Q: What does PET-OMAD-S (machine-learned potential) give for LaLuY2O6 (Pm) (-0.5% uniaxial strain along [100]) (remark: doubtful: it relaxed to a cell whose proportions differ from the given one's by over 8%)?
A: The mean atomic volume is 14.0 Å³ per atom.

Task: estimate the HSE12s result for Ti6Ga2C (P-62m).
Answer: average DOS within approximately ±0.2 eV of the Fermi level 0.432 states/eV per atom

Q: What does DFT (r2SCAN) give for zinc-blende HgTe ((001) biaxial strain, ε = +2.4%)?
A: The crystal density is 7.560 g/cc, the mean nearest-neighbour distance is 2.863 Å, the minimum distance from Te to its nearest neighbors is 2.863 Å, the first-shell Te bond distance (max.) is 2.863 Å and the strain along the (001) plane normal is -3.407 %.
Experimentally, unstrained HgTe (cubic, F-43m) has a density of 8.09 g/cm³.

Q: What does TASK give for BeZnI4 (I222) (remark: doubtful)?
A: The direction-averaged hole mass m_h (harmonic mean) is 1.070 mₑ.

Task: estimate the optB88-vdW result for Mg2SSe (R-3m).
Answer: theoretical lowest direct bandgap 2.751 eV

Task: estimate the DFT (r2SCAN) result for PbLaAgSeTe2 (Cmcm).
Answer: mean atomic volume 30.4 Å³ per atom

Task: estimate the DFT-PBEsol result for Pr2CuNi3B4 (C222).
Answer: theoretical E_g 0.00 eV

Q: What does TPSSh give for wurtzite AlN ((10-10) biaxial strain, ε = -2.4%)?
A: The theoretical lowest direct bandgap is 5.239 eV.
When unstrained AlN (P63mc) is measured, the band gap is 6.02 eV (298 K, direct).

Q: What does DFT-PBEsol give for LaCuGa (Imm2)?
A: The bulk modulus B is 68 GPa.

Q: What does rVV10 give for ZrSn2Se4Te2 (P3m1)?
A: The bulk modulus B is 32 GPa.

Q: What does LAK give for Ru4Al3Sn (Pmmm)?
A: The mean atomic volume is 14.5 Å³ per atom.

Task: estimate the HISS result for CsLaS2 (R3m).
Answer: theoretical E_g 3.88 eV

Task: estimate the DFT-PBEsol result for ordered Mg0.8Zn0.2S0.4Se0.6 (Imm2) ((001) biaxial strain, ε = +1.5%) (remark: without LO-TO splitting).
Answer: maximum zone-center phonon frequency (no LO-TO splitting) 359 1/cm

Task: estimate the DFT (r2SCAN) result for Ag2CuSi (P4/mmm).
Answer: average DOS within approximately ±0.2 eV of the Fermi level 0.305 states/eV per atom, average Fermi velocity 9.718 10⁵ m/s, orientationally averaged unscreened plasma frequency 7.876 eV, intraband plasma frequency ω_p (E ∥ ab) 8.195 eV, c-axis Drude plasma frequency 7.196 eV and ρ × λ (directional average) 8.995 10⁻¹⁶ Ω m²

Q: What does LAK give for ordered Ga0.2Al0.8P0.4As0.6 (I-4m2) (uniaxially strained by +0.75% along [110])?
A: The theoretical E_g is 2.15 eV.

Task: estimate the HISS result for VMn2 (I4/mmm).
Answer: mean atomic volume 11.2 Å³ per atom

Q: What does r²SCAN+SOC give for NiAlGe (F-43m) (at 16 GPa)?
A: The average DOS within approximately ±0.2 eV of the Fermi level is 0.304 states/eV per atom and the average Fermi velocity is 9.558 10⁵ m/s.

Task: estimate the HISS result for CoNiGe2Si2 (R-3m).
Answer: mean atomic volume 13.3 Å³ per atom

Task: estimate the r²SCAN+rVV10 result for VHfS4 (P-6m2).
Answer: net magnetic moment μ 0.17 μB per atom

Q: What does mBEEF give for CaMg3 (P6_3/mmc)?
A: The mean atomic volume is 27.0 Å³ per atom.

Task: estimate the DSH+SOC result for LuSi2NbO8 (I-4).
Answer: theoretical E_g 5.33 eV

Q: What does hybrid DFT (HSE06) give for Mg5HgO6 (P2/m)?
A: The theoretical lowest direct bandgap is 3.102 eV.

Q: What does PET-OMat-S+D3(BJ) (machine-learned potential) give for ordered InP0.8As0.2 (Imm2)?
A: The frequency of the lowest Γ-point optical mode (negative values denote imaginary frequencies) is 47.38 1/cm, the κ_l,avg (300 K) is 32.07 W m-1 K-1 and the isotropic average of the lattice thermal conductivity tensor at 300 K in the absence of isotopic disorder is 32.19 W m-1 K-1.

Task: estimate the DFT (r2SCAN) result for BaSb2Bi (C2/m).
Answer: heat of formation -0.60 eV per atom